First-principles data

Task: estimate the r2SCAN meta-GGA result for an O atom (neighbours Ga at 1.91 Å (which has 4 O), Zn at 2.09 Å (5 O), Zn at 2.12 Å (4 O), In at 2.17 Å (5 O); 2.63 Å from the defect) at an O vacancy holding one H (charge +1; as H on metal; the missing O was bonded to 2 In and 2 Zn; nearest metals In at 2.0 Å, Zn at 2.2 Å, Zn at 2.2 Å, In at 2.6 Å and Zn at 3.2 Å) in amorphous InGaZnO4 (remark: not checked against measurements; a learned potential made the glass; without the cell's charged background, about 0.2 eV higher per unit of positive charge; with the core hole its sign may differ).
Answer: initial-state ΔBE(O 1s) vs. the O mean in the defect-free film 0.66 eV and O 1s BE shift (initial state only, same atom, defective minus pristine) 0.39 eV